{"formula": "monoclinic CdMg5Te6", "sg": "#6", "xc": "HSE06", "mean interatomic distance between magnesium and its 4 nearest neighbouring atoms [Å]": 2.800, "mean interatomic distance between cadmium and its 4 nearest neighbouring atoms [Å]": 2.839}
{"formula": "monoclinic ordered Mg0.5Cd0.5Te", "sg": "#8", "xc": "HSE06", "mean interatomic distance between magnesium and its 4 nearest neighbouring atoms [Å]": 2.799}
{"formula": "Mg3HgRhNi", "sg": "C2", "xc": "PBEsol", "mean interatomic distance between magnesium and its 4 nearest neighbouring atoms [Å]": 2.647, "mean interatomic distance between mercury and its 4 nearest neighbouring atoms [Å]": 2.672}
{"formula": "triclinic CdHg2Mg3Se2Te4", "sg": "#1", "xc": "HSE06", "mean interatomic distance between magnesium and its 4 nearest neighbouring atoms [Å]": 2.717}
{"formula": "monoclinic Cd3Mg2Se3Te3Zn", "sg": "#8", "xc": "r2SCAN", "mean interatomic distance between magnesium and its 4 nearest neighbouring atoms [Å]": 2.695, "mean interatomic distance between zinc and its 4 nearest neighbouring atoms [Å]": 2.573}
{"formula": "monoclinic Mg3PbSe6Zn2", "sg": "#8", "xc": "r2SCAN", "mean interatomic distance between magnesium and its 4 nearest neighbouring atoms [Å]": 2.615}
{"formula": "monoclinic Hg4Mg2SeTe5", "sg": "#8", "xc": "r2SCAN", "mean interatomic distance between magnesium and its 4 nearest neighbouring atoms [Å]": 2.766}
{"formula": "monoclinic CaH4Mg3N4", "sg": "#3", "xc": "HSE06", "mean interatomic distance between magnesium and its 4 nearest neighbouring atoms [Å]": 2.169, "mean interatomic distance between calcium and its 4 nearest neighbouring atoms [Å]": 2.320}
{"formula": "monoclinic ordered Mg0.25Zn0.25Cd0.5Te", "sg": "#8", "xc": "HSE06", "mean interatomic distance between magnesium and its 4 nearest neighbouring atoms [Å]": 2.784, "mean interatomic distance between zinc and its 4 nearest neighbouring atoms [Å]": 2.692}
{"formula": "monoclinic ordered Ba2Mg0.5Cd0.5Bi2", "sg": "#8", "xc": "r2SCAN", "mean interatomic distance between magnesium and its 4 nearest neighbouring atoms [Å]": 3.046, "mean interatomic distance between cadmium and its 4 nearest neighbouring atoms [Å]": 3.081}
{"formula": "CaMgRh2N2", "sg": "Fmmm", "xc": "r2SCAN", "mean interatomic distance between magnesium and its 4 nearest neighbouring atoms [Å]": 2.355}
{"formula": "monoclinic Cd5MgTe6", "sg": "#6", "xc": "HSE06", "mean interatomic distance between magnesium and its 4 nearest neighbouring atoms [Å]": 2.805, "mean interatomic distance between cadmium and its 4 nearest neighbouring atoms [Å]": 2.841}
{"formula": "monoclinic ordered MgS0.4Se0.2Te0.4", "sg": "#8", "xc": "r2SCAN", "mean interatomic distance between magnesium and its 4 nearest neighbouring atoms [Å]": 2.619}
{"formula": "monoclinic Cd4Mg2Se5Te", "sg": "#8", "xc": "HSE06", "mean interatomic distance between magnesium and its 4 nearest neighbouring atoms [Å]": 2.652}
{"formula": "triclinic Cd2Mg3S2Se4Zn", "sg": "#1", "xc": "HSE06", "mean interatomic distance between magnesium and its 4 nearest neighbouring atoms [Å]": 2.539}
{"formula": "CaMg5Se6", "sg": "Cm", "xc": "r2SCAN", "mean interatomic distance between magnesium and its 4 nearest neighbouring atoms [Å]": 2.586, "mean interatomic distance between calcium and its 4 nearest neighbouring atoms [Å]": 2.803}
{"formula": "triclinic ordered Mg0.2Zn0.8S0.8Te0.2", "sg": "#1", "xc": "r2SCAN", "mean interatomic distance between magnesium and its 4 nearest neighbouring atoms [Å]": 2.519}